DFT results

1. Rb2Li4PSb (Pmm2): r2SCAN meta-GGA lowest zone-centre optic mode frequency (negative when imaginary) 38.63 cm-1
2. V2SiMoC4 (P3m1): PET-OMat-S (machine-learned potential) lowest zone-centre optic mode frequency (negative when imaginary) 62.14 cm-1
3. AlGaSe₃ (#155): DFT (PBEsol) (remark: without LO-TO splitting) highest-frequency Γ mode without LO–TO splitting 308 cm-1
4. PbAg₂Br₄ (#12): r2SCAN meta-GGA computed bandgap 2.8 eV
5. FeBiB₂O₆ (#148): r2SCAN-L (remark: not the ground state) hole eff. mass (directional harmonic avg.) 1.231 mₑ, maximum site-projected spin moment 4.050 Bohr magnetons
6. Cu₃CdY₂ (#99): r2SCAN meta-GGA ρ(300 K) 22 μΩ cm
7. BiSbP₂S₂ (#1): rVV10 (remark: doubtful: the reference from which the result counts may be unsound) SbPS–BiPS mixing energy (P1 endmembers as reference) 3.551 meV per atom
8. Cu₄TaMg (#216): SevenNet-l3i5 (machine-learned potential) (remark: without LO-TO splitting) highest-frequency Γ mode without LO–TO splitting 361 cm-1
9. InCu₂ (#63): HISS computed bandgap 0.0 eV
10. TlRhTiMg (#216): LDA (VWN) me* 1.22 mₑ
11. V₂CP MAX phase: HISS+SOC DOS near EF (about ±0.2 eV) 0.267 states/eV per atom
12. Mg3ZnSi2O8 (Cm), +3% uniaxial strain along [001]: DFT (PBEsol) energy difference ΔE with respect to the unstrained lattice 6.721 meV per atom, σ_uniaxial (tensile > 0) 8.006 GPa